DFT results

a shorted capacitor of polar (Pca21) Hf0.5Zr0.5O2 (111) between Pt(111) electrodes (6 cation planes thick, ordered alloy, fcc Pt strained to fit the film, abrupt single-domain model, polarization counted from cubic fluorite, with Y in place of all the outermost cations and 1/2 O removed for each outermost cation at its top interface, polarized away from the top interface) was studied in LDA on r2SCAN+rVV10 geometries (remark: the same calculation in HSE06 missed its lab check), where its electron barrier (interface that the polarization points away from) equals 2.96 eV, its electron barrier (interface that the polarization points toward) equals 2.07 eV, its hole barrier (interface that the polarization points away from) equals 0.99 eV and its hole barrier (interface that the polarization points toward) equals 1.88 eV.